DFT results

[r²SCAN] Ce8CoGa3 (P63mc, no. 186): D(EF) = 1.38 per eV per atom
[r²SCAN] K2MgCl3F (Immm, no. 71): nearest-neighbour Mg–F distance = 1.97 Å, nearest-neighbour Mg–Cl distance = 2.51 Å, nearest-neighbour K–Cl distance = 3.12 Å
[r²SCAN] V2MnB2 (Immm, no. 71): σ_abs/V for a small spherical nanoparticle in water at λ = 400–700 nm = 12 μm²/μm³, σ_abs/V for a small spherical nanoparticle in water at λ = 700–1350 nm = 4.0 μm²/μm³
[r2SCAN+U+rVV10] Tl2V3Br8 (C2/m, no. 12): Nv at 300 K = 5.5e+20 cm⁻³, splitting between the top valence band and the next same-spin band = 0.08 eV, energy distance to the opposite-spin VBM = 0.18 eV
[r²SCAN] BaRhPdAs2 (I-4m2): n(As 4s) per atom summed over filled states = 1.7, DOS-weighted average of E − EF over occupied As 4s states = -11.63 eV, n(As 4p) per atom summed over filled states = 3.8, DOS-weighted average of E − EF over occupied As 4p states = -3.79 eV
[r2SCAN+rVV10] Cs2MnS2 (Ibam): effective mass of electrons = 0.81 mₑ
[HSE] Na2TlCdF8 (Pmmm, no. 47): theoretical spin-resolved band gap (one channel) = 5.02 eV
[r²SCAN] AuIrS2 (R-3m, no. 166): mean net atomic charge of Au from Bader analysis = 0.15 e, mean net atomic charge of Ir from Bader analysis = 0.62 e, mean net atomic charge of S from Bader analysis = -0.38 e
[r²SCAN] Y4Ru3Au (P4/mmm, no. 123): DOS(EF) (with SOC) = 0.41 per eV per atom
[GW (G₀W₀@r2SCAN)] cubic ZnIn2S4: theoretical Eg = 2.57 eV [experimental value: band gap = 2.4 eV (spinel, 80 K, photoluminescence and resonant Raman)]
[r²SCAN] HfCd2In (P4/mmm, no. 123): formation energy from the elements = -0.14 eV atom⁻¹
[r²SCAN] LaMgSn (P63/mmc, no. 194): (ρλ)_max (worst transport axis) = 32.5 ×10⁻¹⁶ Ω m², degree of spin polarization of the current = 8 %
[r²SCAN] SrAg3Au2 (P6/mmm, no. 191): Vzz at the Sr nucleus = 6.57 ×10²¹ V/m², asymmetry parameter of the electric field gradient at Sr = 0.00, magnitude of e²qQ/h at the Sr site = 48.5 MHz, highest pure quadrupole resonance frequency of strontium = 8.08 MHz, Vzz at the Ag nucleus = 11.1 ×10²¹ V/m², asymmetry parameter of the electric field gradient at Ag = 0.45
[r²SCAN] IrZn3 (I4/mmm): ε2^inter(0.5 eV) = 72, ε2^inter(0.75 eV) = 41, ε2^inter(1 eV) = 24, ε2^inter(1.25 eV) = 16, ε2^inter(1.5 eV) = 19, ε2^inter(2 eV) = 14
[r2SCAN+rVV10] C18H16N4O (C2/c): Vzz at the O nucleus = -12.2 ×10²¹ V/m², asymmetry parameter of the electric field gradient at O = 0.89, magnitude of e²qQ/h at the O site = 7.57 MHz, highest pure quadrupole resonance frequency of oxygen = 2.04 MHz
[r²SCAN] PtS2 (Fd-3m, no. 227): shear modulus μ = 30.6 GPa, E-modulus = 78.4 GPa, Poisson's ratio = 0.28, density = 6.89 g cm⁻³, bulk modulus −V(∂P/∂V) = 59.7 GPa, A^U = 0.64 [experimental value: PtS2 (P-3m1): density = 7.66 g/cm³ (298 K)]